Computed values

scandium(III) telluride (Sc2Te3) (space group No. 167) was studied in LDA (remark: doubtful: it includes the strain energy of another functional's geometry), where its heat of formation equals -1.2 eV atom⁻¹. Within MACE-MPA-0 (machine-learned potential), GaAl5As4Sb2 (space group P3m1) is found to have a heat of formation of -0.3 eV atom⁻¹. Bi3Cu3Ag (space group No. 107) was studied in BLYP (remark: doubtful: it includes the strain energy of another functional's geometry), where its heat of formation equals 0.3 eV atom⁻¹. Within rev-vdW-DF2, AlB4N2P3 (space group No. 160) is found to have a heat of formation of -0.3 eV atom⁻¹. Within AM05, Hg3Zn4Se3Te4 (space group No. 160) (remark: doubtful: it includes the strain energy of another functional's geometry) is found to have a heat of formation of -0.3 eV atom⁻¹. Zn2OSe (space group No. 129) was studied in r²SCAN, where its heat of formation equals -1.0 eV atom⁻¹. Within PBEsol, ZrCu2BeS4 (space group No. 1) is found to have a heat of formation of -0.9 eV atom⁻¹. Hf2Mn2N (space group Cmmm) was studied in PBEsol, where its heat of formation equals -0.7 eV atom⁻¹. AlMo4 (space group No. 87) was studied in rSCAN (remark: doubtful: it includes the strain energy of another functional's geometry), where its heat of formation equals -0.1 eV atom⁻¹. Within rSCAN, Ru2Al3 (space group I4/mmm) (remark: doubtful: it includes the strain energy of another functional's geometry) is found to have a heat of formation of -0.8 eV atom⁻¹. Within HSE06, PbTi4SiN2 (space group No. 10) is found to have a heat of formation of -1.0 eV atom⁻¹. Within LDA, 2H-niobium diselenide (remark: doubtful: a label or description may not fit the structure that was computed) is found to have a heat of formation of -0.9 eV atom⁻¹. Sn5AgCo4 (space group No. 123) was studied in rev-vdW-DF2 (remark: doubtful: it includes the strain energy of another functional's geometry), where its heat of formation equals 0.1 eV atom⁻¹. CoGeF4 (space group No. 15) was studied in HSE06 (remark: doubtful: it includes the strain energy of another functional's geometry), where its heat of formation equals -2.2 eV atom⁻¹. Within PBEsol, Mo2Ta (space group No. 65) is found to have a heat of formation of -0.2 eV atom⁻¹. Within MACE-MPA-0 (machine-learned potential), Al6CuPtRu (space group No. 99) is found to have a heat of formation of -0.4 eV atom⁻¹. Cr2TiVN4 (space group Cm) was studied in PET-OMat-S (machine-learned potential), where its heat of formation equals -0.9 eV atom⁻¹. Within r²SCAN, HfPtO4 (space group I41md) is found to have a heat of formation of -2.2 eV atom⁻¹. VZrSb (space group No. 139) was studied in r²SCAN, where its heat of formation equals -0.5 eV atom⁻¹. Within r²SCAN, ordered Cd0.25Hg0.75Se0.5Te0.5 (space group No. 35) is found to have a heat of formation of -0.3 eV atom⁻¹. Within PBEsol, Al4Au2Pd (space group No. 166) is found to have a heat of formation of -0.4 eV atom⁻¹. Within PET-OMat-S (machine-learned potential), In2CoNi2Pd (space group No. 65) is found to have a heat of formation of 0.1 eV atom⁻¹. Within r2SCAN+rVV10, PtTe2O6F2 (space group No. 147) is found to have a heat of formation of -1.0 eV atom⁻¹. Within BEEF-vdW, Ti2Pt3 (space group Cmcm) (remark: doubtful: it includes the strain energy of another functional's geometry) is found to have a heat of formation of -0.9 eV atom⁻¹.